| Compound | Functional | log10 of the forward rate coefficient in s⁻¹ at 200 °C | log10 of the forward rate coefficient in s⁻¹ at 300 °C | log10 of the forward rate coefficient in s⁻¹ at 400 °C | Base-10 logarithm of the per-site reverse rate constant in s⁻¹ at 300 °C and unit coverages | log10 of the reaction probability per gas-surface collision at 300 °C |
|---|---|---|---|---|---|---|
| dissociation of adsorbed (CH₃)₃CNH₂ into adsorbed CH₃C(CH₂)(CH₃)NH₂ and H on Mo(110) | harmonic transition-state theory on RPBE//rev-vdW-DF2 | 4.5 | 5.8 | 6.8 | 3.5 | -8.4 |